Simulation summary

## ScSn₂/Ga₂AsSb (110) interface
r2SCAN with HSE06 band edges results
remark: this method failed its lab check
Schottky barrier height for electrons: 0.03 eV
Schottky barrier height for holes: 0.39 eV

## V₂C/Si (001) interface
r2SCAN with HSE06 band edges results
remark: this method failed its lab check
Schottky barrier height for electrons: 0.38 eV
Schottky barrier height for holes: 0.74 eV

## IrO2 on ZnO(0001)
r2SCAN with HSE06 band edges results
remark: this method failed its lab check
Schottky barrier height for electrons: 1.64 eV
Schottky barrier height for holes: 0.86 eV

## W₂C (010) [Pbcn] contact on SrN₂O₆ (111) [Pa3̄]
r2SCAN+rVV10 with HSE06 band edges results
remark: this method failed a lab check: a barrier's change between two metals on one substrate
Schottky barrier height for electrons: 1.76 eV
Schottky barrier height for holes: 4.02 eV

## Bi(0001) on LaOBr(001) (matlockite structure)
r2SCAN+rVV10 with HSE06 band edges results
Schottky barrier height for electrons: 1.79 eV

## CoAl (110) in contact with BN (110) (zinc blende structure)
r2SCAN+rVV10 with HSE06 band edges results
Schottky barrier height for electrons: 3.05 eV

## Pd₃Sn/In₂AsP (001) interface
r2SCAN with HSE06 band edges results
remark: this method failed its lab check
Schottky barrier height for electrons: 0.01 eV
Schottky barrier height for holes: 0.74 eV

## amorphous Y2O3 on Ge
r2SCAN with hybrid band edges results
remark: a learned potential made the glass; this method failed its lab check
conduction band offset (Y₂O₃ minus Ge): 2.409 eV
valence band offset (barrier for holes from Ge into Y₂O₃): 2.436 eV

## Ta₂C (011̄1) [P3̄m1] contact on ZnF₂ (101) [P4₂/mnm]
r2SCAN+rVV10 with HSE06 band edges results
remark: this method failed a lab check: a barrier's change between two metals on one substrate
Schottky barrier height for electrons: 1.78 eV
Schottky barrier height for holes: 4.37 eV

## TaSb₂ (201̄) [C2/m] contact on LaAlO₃ (101̄4) [R3̄c]
r2SCAN+rVV10 with HSE06 band edges results
remark: this method failed a lab check: a barrier's change between two metals on one substrate
Schottky barrier height for electrons: 1.62 eV
Schottky barrier height for holes: 3.63 eV

## PtSn₂ (110) [Fm3̄m] contact on Cu₂CdGeTe₄ (001) [I4̄2m]
r2SCAN+rVV10 with HSE06 band edges results
remark: this method failed a lab check: a barrier's change between two metals on one substrate
Schottky barrier height for electrons: 0.22 eV
Schottky barrier height for holes: 0.31 eV

## Cu₃Au (110) [Pm3̄m] contact on LaAlO₃ (112̄0) [R3̄c]
r2SCAN+rVV10 with HSE06 band edges results
remark: this method failed a lab check: a barrier's change between two metals on one substrate
Schottky barrier height for electrons: 2.03 eV
Schottky barrier height for holes: 3.21 eV